amorphous InGaZnO4 of low density (4.75 g/cm³), Ga atom (bonded to 4 O; 3.48 Å from the defect) at interstitial H (charge -1; as a hydroxyl; nearest metals Zn at 2.4 Å, In at 2.6 Å, In at 2.6 Å, In at 2.9 Å and Zn at 3.2 Å) by r²SCAN (remark: not checked against measurements; a learned potential made the glass; it may ionize in a larger cell; metals trap two of the electrons, and in HSE06 such forms are almost never as stable as charge +1; without the cell's charged background, about 0.2 eV higher per unit of positive charge; with the core hole its sign may differ) → initial-state Ga 1s binding-energy shift (relative to its element's mean in the defect-free film) -0.38 eV, initial-state Ga 1s binding-energy shift (relative to the same atom without the defect) -0.14 eV